First-principles data

At the r²SCAN level, the H-decorated V_O near the interface of SiO$_{2}$ on the polar faces of 4H-polytype SiC (0.7 Å into the amorphous SiO$_{2}$ from interface 2, the C face (000$\bar{1}$) of 4H-SiC against SiO$_{2}$) (remark: one site in one model; this method missed its lab check) shows a C-H bond length (charge state 0) of 1.098 Å, a harmonic C-H stretch wavenumber (charge state 0) of 3029 cm-1, an anharmonic C-H stretch wavenumber (charge state 0) of 2912 cm-1, a harmonic C-D stretch wavenumber (charge state 0) of 2224 cm-1 and an anharmonic C-D stretch wavenumber (charge state 0) of 2161 cm-1.